harmonic transition-state theory on RPBE//rev-vdW-DF2 run on CH3OH* → CH3O* + H* on Ru(10-15) with 1.2 2,3-dimethylbutadiene molecules per nm² preadsorbed, 1.69 nm² cell, dmbd: 2,3-dimethylbutadiene finished: log10 of the forward rate constant in s⁻¹ at 200 °C = 8.0, log10 of the forward rate constant in s⁻¹ at 300 °C = 8.8, log10 of the forward rate constant in s⁻¹ at 400 °C = 9.4, log10(k_rev/s⁻¹) at 300 °C, per site at unit coverages = 0.3
r2SCAN+rVV10 run on Co monomer on Cu(100) with a quarter of the first-layer atoms replaced by Au (remark: the added element's arrangement is assumed) finished: energy change upon incorporation by exchange with a surface atom = -0.191 eV
r2SCAN+rVV10 run on hydroxylated monoclinic-phase HfO2(-111) slab with 2.3 on-top OH, 2.3 bridging OH and 2.3 H2O per nm², reaction O-H* + Sn(NMe2)4 → O-Sn(NMe2)3* + HNMe2 (first ligand exchange), 1.31 nm² cell finished: ZPE shift of the forward reaction barrier, from the adsorbed state = -0.08 eV, ΔE_ZPE of the TS with respect to the separated reactants = -0.05 eV, ZPE contribution to the adsorption energy of the precursor state before reaction = 0.03 eV, ZPE contribution to the overall reaction energy, with reactants and products both at infinite separation = -0.02 eV
r2SCAN+rVV10 run on amorphous SiO2 with 4.1 OH per nm², band of the O-H stretch of weakly hydrogen-bonded OH bonded to Si (one mode per cell) at the reacting site before the step O-H* + O-Ru(C5H5)* → (O)2Ru* + CpH (earlier: RuCp2 binds at O-H and loses Cp as CpH), 1.5 nm² cell (remark: such values missed their lab check in r2SCAN+rVV10; one small patch, and a learned potential made the glass) finished: harmonic frequency ω = 3766 cm^-1, vibrational wavenumber in the harmonic approximation with hydrogen exchanged for deuterium = 2741 cm^-1
r2SCAN ΔSCF on r2SCAN+rVV10 geometries run on bare Si(100), with buckled dimers (p(2×2)), surface Si atom (bonded to 2 Si, and to O of the adsorbate; 0.3 Å below the adsorbate-free surface's top heavy atom; one of 2 alike) beside reacted RuO4 (inserted into a surface Si-Si bond), coverage 0.85 per nm² (remark: its lab check passed, but had no case like this; other products may be lower) finished: BE(Si 2p3/2) relative to E_vac of the surface prior to adsorption (single-line experimental calibration) = 105.06 eV, EB(Si 2p3/2) − EB(substrate Si 2p3/2) = 0.82 eV, initial-state term of ΔEB(Si 2p3/2) relative to the substrate line = 0.58 eV, final-state contribution to the Si 2p3/2 core-level shift relative to the substrate peak = 0.24 eV
r2SCAN+rVV10 run on otherwise bare Ge(001)-(2×1), reaction CH2CH(CH3)2* → H* + CH2C(CH3)2(g) (β-hydride elimination; the group's β H atom goes to a surface Ge atom that is two bonds from its site) at the two atoms of one dimer (Ge-CH2CH(CH3)2 and Ge-H), 2.56 nm² cell (remark: not checked against measurements) finished: forward activation energy = 1.38 eV, reverse activation barrier measured from the adsorbed final state = 0.61 eV, overall activation energy, largest rise from any state to a later one, with desorption included = 1.79 eV
DD-PBE0 on HSE06 geometries run on wurtzite AlN (P63mc), Hf on Al's site next to Li on Al's site, charge +1, spin 1, about Cs symmetry, nucleus: N with 2 Al at 1.85 Å, 1 Li at 1.98 Å and 1 Hf at 1.99 Å, 3.22 Å from the atom with the most spin finished: isotropic hyperfine parameter A_iso of ¹⁴N = 3.00 MHz, ¹⁴N anisotropic hyperfine constant b (A∥ = a + 2b) = 1.29 MHz, CQ(¹⁴N) = -1.09 MHz, site spin magnetisation (Voronoi-cell integration) = 0.062 electrons
binary-encounter-Bethe (BEB) theory on G0W0 levels//ωB97X-D3(BJ) run on gaseous TaCl5, name: tantalum pentachloride (remark: not checked against measurements) finished: total ionisation cross section σ_ion for 12 eV electrons = 0.152 Å², total ionisation cross section σ_ion for 15 eV electrons = 2.57 Å², total ionisation cross section σ_ion for 20 eV electrons = 8.01 Å², total ionisation cross section σ_ion for 30 eV electrons = 14.9 Å², total ionisation cross section σ_ion for 50 eV electrons = 20.1 Å², total ionisation cross section σ_ion for 70 eV electrons = 21.0 Å²
LAK on r2SCAN geometries run on a-InZnO (In:Zn = 1:2), In atom (neighbours O at 2.04, 2.09, 2.14, 2.23 and 2.26 Å; nearest metal Zn at 3.03 Å; 3.67 Å from the defect) at an O vacancy with one H 2.4 Å away (charge 0; as H on metal; the missing O was bonded to 2 In and 1 Zn; the metals nearest to the vacant site are In at 1.8 Å, Zn at 1.8 Å, In at 2.4 Å, In at 3.1 Å and Zn at 3.7 Å) (remark: a learned potential made the glass; this form is never the stable one in HSE06) finished: s-orbital spin population in the atom's PAW sphere = 0.001 electrons, atomic p spin population (PAW sphere) = 0.001 electrons, spin-up minus spin-down d occupation in the atom's PAW sphere = 0.000 electrons
rev-vdW-DF2 run on bimolecular surface reaction of Al(CH3)3Cl and WO2Cl adsorbates to Al(CH3)2Cl and WO2(CH3)Cl adsorbates on the (110) face of tungsten (remark: this method puts whole depositions too far uphill; a bond is so stretched that an adsorbate may be little more than its pieces) finished: reaction energy relative to isolated adsorbed species, without coadsorbate interactions = 0.22 eV
rev-vdW-DF2 run on C6H6 on (131)-oriented C54 TiSi2 with a mixed Si/Ti terminating layer (crystal axes chosen so that a < b < c) finished: shortest C–Ti bond length between adsorbate and surface = 2.42 angstrom, longest C–C bond in the adsorbed species = 1.42 angstrom
r2SCAN+rVV10 run on GeS2 glass, one HF molecule, at one cell's lowest site, centred 3.19 Å from the nearest atom of the undisturbed glass, closest contact H to S 2.21 Å (remark: not checked against measurements; a learned potential made the glass) finished: solution energy E_sol (gas-phase reference, negative = bound) = -0.48 eV, zero-point vibrational energy (ZPVE) correction to the solution energy = 0.05 eV
HSE06 on r2SCAN+rVV10 geometries run on O substituting for N at the 180° domain wall on (11-20) in wurtzite GaN, the armchair inversion boundary, charge +1, one defect per 114 Å² of wall (remark: not checked against measurements; uncorrected for its images' field, which can attract the wall) finished: Eb to the domain wall (positive if attractive) = 0.167 eV, magnitude of the defect energy difference between the two domains = 0.000 eV
HSE06 on r2SCAN geometries run on amorphous phase of In-Ga-Zn-O with 3:2:1 cation stoichiometry, Ga atom (bonded to 4 O; 3.32 Å from the defect) at interstitial H (charge -1; as H on metal; nearest metals In at 1.9 Å, In at 1.9 Å, Zn at 2.3 Å, In at 2.7 Å and Ga at 3.3 Å) (remark: such values missed their lab check; a learned potential made the glass; usually not the lowest form at this charge; the sign means little, as η is near 1) finished: ⁷¹Ga quadrupole coupling C_Q (eQV_zz/h) = 16.8 MHz
r2SCAN+rVV10//rev-vdW-DF2 run on adsorbed AlI3 on RhAl(110) (mixed Al/Rh termination, Al precoverage 15.8 nm⁻²), 1.01 nm² cell (remark: the same calculation in rev-vdW-DF2 missed its lab check on clean surfaces; the surface itself rearranges; an adsorbed state may be short-lived; it may split as it lands; the clean surface was searched harder than the layer) finished: ΔE_ads relative to the clean surface (positive = weaker adsorption) = 1.31 eV
HSE06 hybrid DFT run on single nitrogen vacancy near the interface of fully strained Al0.5Ga0.5N on (0001)-oriented GaN, 6.0 Å into the Al0.5Ga0.5N from interface 1, the Ga face, (0001), of GaN against Al0.5Ga0.5N, at a site bonded to 2 Al + 2 Ga (remark: one site in one model; one charge is only metastable; this method missed its lab check) finished: (+1/0) charge transition level above the VBM of GaN = 3.37 eV, trap level (+1/0) below EC of GaN = -0.16 eV, (+1/0) charge transition level above the VBM of Al0.5Ga0.5N = 3.60 eV, trap level (+1/0) below EC of Al0.5Ga0.5N = 0.55 eV, (0/-1) charge transition level above the VBM of GaN = 3.65 eV, trap level (0/-1) below EC of GaN = -0.44 eV
RPBE on r2SCAN+rVV10 geometries run on polar Pca2_1 HfO2(001) slab between the (110) faces of two molybdenum electrodes shorted together, 8 cation planes thick, bcc Mo strained to fit the film, abrupt single-domain model, polarization counted from cubic fluorite, with 1/2 H added for each outermost cation at its top interface, polarized away from the top interface (remark: not checked against measurements) finished: out-of-plane electric field E_film (negative if opposed to the polarization P) = 3.0 MV/cm
rev-vdW-DF2 run on CF2 over Pt(111) partly covered by a (2×2) O adlayer of one-quarter monolayer in fcc threefold hollows, coverage 0.94 per nm², reacted: COF2 (with O from the surface, unbound) (remark: not checked against measurements; other products may be lower) finished: adsorption energy with surface reaction, referenced to the gas-phase molecule (exothermic negative) = -3.30 eV
r2SCAN meta-GGA run on a-InGaO (In:Ga = 1:5), Ga atom (neighbours O at 1.81, 1.87, 1.88 and 1.89 Å; nearest metal Ga at 2.95 Å; 4.23 Å from the defect) at an O vacancy holding one H (charge 0; as H on metal; the missing O was bonded to 3 Ga; nearest metals Ga at 1.8 Å, Ga at 2.1 Å, Ga at 2.1 Å, In at 3.2 Å and Ga at 3.4 Å) (remark: not checked against measurements; a learned potential made the glass; it may ionize in a larger cell; this method's Ga and In couplings were 30 to 70% too small in two measured radicals; the isotropic part lacks core polarization; this form is never the stable one in HSE06) finished: isotropic hyperfine parameter for ⁶⁹Ga = 99.0 MHz, smallest-magnitude principal value of the ⁶⁹Ga hyperfine tensor = 97.0 MHz, intermediate-magnitude ⁶⁹Ga A-tensor principal component = 97.0 MHz, principal ⁶⁹Ga hyperfine coupling constant of largest magnitude = 104 MHz
DFT (PBEsol) run on an NbOI2-type monolayer of NbOBr2, at -1% biaxial strain, relaxed from a polar start (remark: not checked against measurements) finished: 2D stress along the metal–oxygen chain axis (tensile positive) = -1.20 N/m, 2D stress component along the axis of the halogen bridges, tensile positive = -0.73 N/m
r2SCAN ΔSCF on HSE06 geometries run on amorphous HfO2 on amorphous SiO2, O atom (bonded to 3 Hf at 2.01 to 2.07 Å; 2.1 Å from the defect's centre; 3.0 Å into the amorphous HfO2 from the interface) at interstitial H (charge -1; 2.9 Å into the amorphous HfO2 from the interface) in a stack (remark: atoms' shifts narrowly missed their lab check; one small model of the interface; includes a wider rearrangement of the stack) finished: ΔBE(O 1s) vs. the interior mean of defect-free amorphous HfO2 = -0.55 eV
DFT (PBEsol) run on hydroxylated (0001) surface of α-Al2O3 at a bridging OH coverage of 15.3 nm⁻², band of the antisymmetric deformation of CH3 bonded to Si (6 modes per cell) at the reacting site before the step O-SiMe3* + AlMe3 → O-AlMe2* + SiMe4 (earlier: SiMe3(NMe2) binds at O-H and loses NMe2 as HNMe2), 1.4 nm² cell (remark: such values missed their lab check in r2SCAN+rVV10) finished: harmonic freq. (intensity-weighted avg.) = 1418 cm^-1
one-shot HSE06 on r2SCAN+rVV10 orbitals and geometries run on Pca2_1 HfO2 (100) slab in vacuum (6 cation layers), polar axis c, 1×2 cell, bare, doped with 1 Ba for Hf and 1 O vacancy per 51 Å² cell, dopants in the second cation layer (remark: not checked against measurements; includes a lasting rearrangement of the host) finished: E_sol per Ba (rocksalt BaO → monoclinic HfO2) = 0.853 eV per Ba
DFT (PBEsol) run on TiN(111), with a full layer of F in the places of the next N, band of the symmetric Ti-F stretch of F bonded to three Ti (mixed with the motion of the slab's own bonds; the lower in wavenumber of 2 such; 11 modes per cell), 0.9 nm² cell (remark: not checked against measurements; an idealized termination; less sure, as it couples to atoms that were held) finished: out-of-plane IR intensity per cell = 0.0 km/mol
HSE06 on r2SCAN geometries run on a-InGaO (In:Ga = 1:1), In atom (bonded to 6 O; 2.24 Å from the defect) at an O vacancy (charge +2; the missing O was bonded to 1 In and 2 Ga; nearest metals In at 2.2 Å, Ga at 2.4 Å, Ga at 2.8 Å, In at 2.9 Å and In at 3.4 Å) (remark: such values missed their lab check, which had only other elements; a learned potential made the glass; includes a lasting rearrangement of the glass) finished: ¹¹⁵In C_Q = 229 MHz
r2SCAN on r2SCAN+rVV10 geometries run on OSG (SiCOH) with one methyl group per three Si atoms (modeled as Si30C10O55H30), reaction Si-O + CH3OH → Si-OCH3 + H-O of one molecule with one Si-O bond, at one 1.6 Å bond picked as typical, with the attacked Si bonded to 4 O, and the leaving O to 2 Si at an angle of 147° to the bond (remark: not checked against measurements; the glass is a bond-switching model) finished: reactant complex energy with respect to the isolated molecule and the empty glass = -0.05 eV
LAK on r2SCAN geometries run on Ga2O3 in the amorphous phase, O atom (bonded to 3 Ga; 2.57 Å from the defect) at an O vacancy (charge +2; the missing O was bonded to 3 Ga; nearest metals Ga at 2.3 Å, Ga at 2.3 Å, Ga at 2.5 Å, Ga at 3.1 Å and Ga at 3.1 Å) (remark: such values missed their lab check; a learned potential made the glass) finished: ¹⁷O quadrupolar coupling constant C_Q = 5.87 MHz
DD-PBE0 on r2SCAN geometries run on an extra Zn atom in hydrogenated amorphous silicon, with 10% H, charge 0, mean over cells' lowest sites (remark: not checked against measurements; a learned potential made the glass; the glass settled further in some cells) finished: E_sol vs. isolated Zn atom = -1.19 eV
transition-state theory on HSE06//r2SCAN+rVV10 with r2SCAN+rVV10's prefactor run on single Ga atom adsorbed on clean InAs(110) (remark: the same calculation in r2SCAN+rVV10 missed its lab check on barriers) finished: per-path rate constant for hopping in the lowest-barrier direction at 25 °C = 1.3e+09 s⁻¹, per-path rate constant for hopping in the lowest-barrier direction at 100 °C = 5.6e+09 s⁻¹, per-path rate constant for hopping in the lowest-barrier direction at 250 °C = 2.9e+10 s⁻¹, per-path rate constant for hopping in the lowest-barrier direction at 400 °C = 7.2e+10 s⁻¹
r2SCAN+rVV10 run on Ruddlesden-Popper Sr5Ti4O13 with 2 Al for Ti and 1 O vacancy in 2 formula units, lowest arrangement found, stress-free, space group C2 (remark: not checked against measurements) finished: largest oxygen shift from the ideal position = 0.21 angstrom
r2SCAN-D4 on a saddle from the learned potential OrbMol-v2 run on gas-phase oxidative addition of Cl2 to MoCl4 to form MoCl6 (remark: not checked against measurements; DFT didn't confirm this saddle) finished: singlet TS electronic energy with respect to the isolated reactants = 14.4 kJ/mol
DFT (PBEsol) run on cubic cobalt monoaluminide (Pm-3m), vacancies created by randomly removing Al atoms, 2.8 per 100 lattice sites, or 6% of the Al sites, begun with parallel moments finished: typical nearest-neighbour Al–Al separation = 2.79 angstrom, typical nearest-neighbor distance from Al to Co = 2.42 angstrom, typical nearest-neighbour Co–Co separation = 2.79 angstrom